First-principles data

We ran DFT (r2SCAN) on hexagonal AgIn in P-6m2 and found that its volume is 21 Å³ per atom.
We ran DFT-PBEsol on cubic Zn4Te3O in P-43m and found that its density is 5.945 g/cm³, its mean distance to the nearest neighbour is 2.277 Å, its lattice constant a is 5.692 Å, its mean distance from Te to its 4 nearest neighbours is 2.623 Å and its mean distance from O to its 4 nearest neighbours is 2.069 Å.